HSEsol predicts that the (100) surface of InGaAl2N4 (space group I-4) (9.1 Å film) has an ionization potential of 5.32 eV. HSEsol predicts that Ge₉Si (space group Cm, No. 8) has a calculated widest DOS gap near the Fermi level EF of 0.509 eV and a calculated HOMO-LUMO energy gap ΔEHL of 0.509 eV. r2SCAN+rVV10 gives V₄SrNa₂O₁₂ (space group P4/nbm, No. 125) (remark: doubtful: it includes the strain energy of another functional's geometry) an E_form of -2.68 eV per atom. DFT-PBEsol gives GaAl₃Sc₂ (space group R3̄m, No. 166) a density of electronic states g(E) within roughly 0.4 eV on either side of the Fermi level of 0.526 states/eV per atom, a highest Γ-point phonon frequency of the simulation cell of 460.1 cm⁻¹ and an E_mix (ref. ScAl₂ and ScGa₂, both Fd3̄m) of -16.49 meV/atom. rev-vdW-DF2 predicts that Ta_Nb (site 2 of 2) in MoWNb₂S₈ (space group Pmm2, No. 25) (1 in 4) has a substitutional energy of 0.03 eV. r2SCAN+rVV10 gives GaIn₃P₄(0 1 0) surface (space group Cm, No. 8) (4.1 Å film) (remark: doubtful: it includes the strain energy of another functional's geometry) a surface energy per unit area of 0.70 J m-2. DFT-PBE predicts that SnZrSi₂O₈ (space group P1, No. 1) has an E_form of -2.52 eV per atom. r2SCAN+rVV10 gives ScYN₂ (space group P4/mmm, No. 123) a hole effective mass (harmonic mean over directions) of 0.363 m₀. SevenNet-0 (machine-learned potential) gives F substituting for O in ZrO2 (space group Ccce) (under -3.6% of biaxial strain in the (110) plane, 1 in 16) a substitutional energy of 0.65 eV. DFT-PBEsol gives MoZrP₂(0 1 0) surface (space group Imm2, No. 44) (3.4 Å film) a surface energy per unit area of 2.17 J m-2. DFT-PBEsol gives PbBa(0 1 0) surface (space group Cmcm, No. 63) (19.4 Å film) an E_vac − EF of 2.12 eV. rev-vdW-DF2 predicts that the (110) surface of fluorite-type CoSi2 (space group Fm-3m) (9.4 Å film) has a calculated bandgap of 0.00 eV. DFT (r2SCAN) gives CoMn(1 1 0) surface (space group Pm3̄m, No. 221) (7.9 Å film) a density of electronic states g(E) within roughly 0.2 eV on either side of the Fermi level of 0.892 states/eV per atom, an electron spin polarization in an energy window around EF of 43.87 % and a maximum atom-resolved spin moment of 3.714 μB. DFT-PBEsol predicts that the (010) surface of IrCS4 (space group P21/c) (11.3 Å film) has a calculated bandgap of 0.00 eV. DFT (r2SCAN) predicts that P_C in alpha-titanium aluminum carbide 312 (8.33% P) has a density of electronic states g(E) within roughly 0.4 eV on either side of the Fermi level of 0.325 states/eV per atom. DFT-PBEsol gives Cu₃Au (space group R3̄m, No. 166) an a of 2.697 angstrom, a cell length c of 25.02 angstrom, a density of 12.25 g/cm³, an average nearest-neighbor distance of 2.544 angstrom and a shortest nearest-neighbor distance of 2.493 angstrom.